Calculated properties

r2SCAN+rVV10 run on Zr5Ge2Sb2 [Cmcm] finished: G = 81 GPa, Young's modulus E = 200 GPa
r2SCANh run on ZnSiO3 [Pbca] finished: ΔH_f = -2.50 eV per atom; vs experiment: formation enthalpy = -1232 kJ/mol (orthorhombic)
Boltzmann equation in r2SCAN run on Cu4Te4Ti [I-42m, tetragonal] finished: coherence fraction κ_C/(κ_P + κ_C) at room temperature from r2SCAN BTE calculations = 2.15 %, highest-to-lowest directional ratio of lattice thermal conductivity κ_l at room temperature obtained by solving the BTE with r2SCAN force constants = 1.17, lattice contribution to the thermal conductivity along the least conducting axis at room temperature, calculated by solving the BTE with the r²SCAN functional = 3.40 W/(m·K), mean relative phonon linewidth at room temperature (BTE, r2SCAN) = 2.12 %, Tr(κ_L)/3 (r2SCAN, T = 300 K) = 3.79 W/(m·K)
HSE06 run on N3ScY2 [P-3m1, trigonal] finished: calculated E_g^dir = 1.63 eV, crystallographic density D_x = 5.45 g/cc, energy relative to competing phases = 52 meV/atom
r2SCAN run on α-Ga2O3 [R-3c, rhombohedral] finished: largest principal value of the r2SCAN BTE lattice thermal conductivity tensor at room temperature = 16.95 W/(m·K), r2SCAN isotope effect P = (κ_pure − κ_nat)/κ_nat on the lattice thermal conductivity at room temperature = 0.81 %
strained cells' levels (r2SCAN, without spin-orbit coupling) run on Cu2Zn3Sb4O16 [P1] finished: electron DP constant = 1.6 eV
r2SCAN, with independent particles run on GdMg2Cu [Cmcm] finished: film extinction coefficient at 365 nm = 2.25, n_film(365 nm) = 1.33
r2SCAN run on Pt2SiY [Pnma, orthorhombic], (100) surface plane finished: E_vac − E_F = 2.84 eV
r2SCAN0 run on K2NiF4-type Ba2O4Zr finished: ε(0) = 30.5
r2SCAN with spin-orbit coupling, by independent particles and with the shift to HSE06's gap, at long wavelengths run on BeCu2SiTe4 [I-42m, tetragonal], gap: HSE06, wavelength: 589, thickness: 500 finished: static refractive index (independent-particle approximation with spin-orbit coupling) = 3.14, static-limit birefringence Δn(0) at the independent-particle level (SOC included) = 0.098
r2SCAN run on BGe3Nb5 [P63/mcm, hexagonal], (11-22) surface plane finished: γ_surf = 2.15 J/m2
HSE06 run on Pb7SCl12 [R-3] finished: calculated bandgap = 3.42 eV
r2SCAN run on Cu3SSe2 [Cmcm, orthorhombic] finished: crystallographic density D_x = 5.69 g/cc, energy relative to competing phases = -6 meV/atom, cohesive energy = 3.52 eV per atom, N(E_F) = 0.32 per eV per atom
r2SCAN+U run on CrO4V-III finished: crystallographic density D_x = 4.01 g/cc, energy relative to competing phases = -6 meV/atom
r2SCAN run on ordered LiMg0.25Hg0.75 [Immm, orthorhombic], (101) surface plane finished: γ_surf = 0.66 J/m2
HSE06 run on Al2BeN4Si [I-4, tetragonal] finished: total magnetic moment per atom = 0.00 μB/atom